* ZnO (space group F-43m), temperature: 300, grain: 20: HSE06 lattice thermal conductivity along c at 300 K by the Boltzmann equation in HSE06 59.80 W/(m K); vs experiment: ZnO (P63mc): thermal conductivity 54 W/(m K) (single crystal, along c, 300 K)
* monoclinic Al₃O₈PbSiTl (space group Pc), temperature: 300: HSE06 lattice thermal conductivity along c at 300 K by the Boltzmann equation in HSE06 1.26 W/(m K)